Simulation summary

Q: What does DFT-r2SCAN give for Al3GaIn2P6 (space group P-4m2) (remark: doubtful)?
A: The mean electron effective mass is 0.40 m_e.

Task: estimate the DFT-HSE06 result for Mo5W2Zr (space group I4/mmm).
Answer: computed band gap 0.00 eV

Task: estimate the r²SCAN+D3(BJ) result for TiAg2BeSe4 (space group I-42m).
Answer: hole mass (harmonic mean over directions) 1.827 m_e

Task: estimate the N12-SX result for TlAgS (space group P-6m2).
Answer: computed smallest direct gap 0.792 eV